formula & symmetry & system & functional & remark & result \\
\hline
Ag2 Cd1 Ge1 S2 Te2 & C2 & - & DFT (r2SCAN) & doubtful & hole mass (harmonic mean over directions) 0.270 m_e \\
Ga4 Mn1 & Im-3m & Pt atom occupying a Ga lattice site, 1 out of 32 & PBEsol+DMFT & - & largest lasting moment of a d shell in the paramagnet 0.533 μB; largest instantaneous moment of a d shell 1.996 μB \\
ordered Hf0.5Ti0.5S2 & C2/m & - & PET-MAD-S 1.6+D3(BJ) (machine-learned potential) & - & lowest optical phonon at the zone centre (negative if imaginary) 75.16 cm⁻¹ \\
Ag2 Co3 Cu2(100) & I4mm & d_slab = 5.3 Å & DFT (PBEsol) & - & work function 4.61 eV \\